DFT results

Calculations on a neutral S self-interstitial in orthorhombic Bi1 Cu1 Hf1 S4 (Imma) (28-atom cell) with WC yield a theoretical width of the largest electronic gap close to E_F of 0.443 eV and a theoretical highest occupied to lowest unoccupied eigenvalue gap of 0.443 eV.